DFT results

crystal  symmetry  system  method  result
Ti2HfScO4  P2/m  -  PBEsol  formation energy -2.51 eV per atom
Pd2ScMg2  C2/m  +1.6% strain applied along the [001] axis  r2SCAN  density of states within about 0.2 eV of the Fermi level 0.459 states/eV per atom; energy relative to the unstrained cell -0.122 meV/atom; uniaxial stress, positive in tension -0.663 GPa
AlCsTe2  C2/c  -  r²SCAN+D3(BJ)  formation energy -1.00 eV per atom
InZnRbBr6  P312  -  optPBE-vdW  calculated band gap 2.45 eV